formula	space group	system	theory	result
orthorhombic FeB<sub>4</sub>	-	B-site Al (6-fold site), 1/32 substitution	HSE	substitutional energy 2.78 eV
Mg<sub>5</sub>Sc<sub>3</sub>	Cmmm, #65	neutral Mg vacancy defect (site 3 of 3), simulation box of 32 atoms	v2-sregTM	DOS near E<sub>F</sub> (about ±0.4 eV) 0.939 states/eV per atom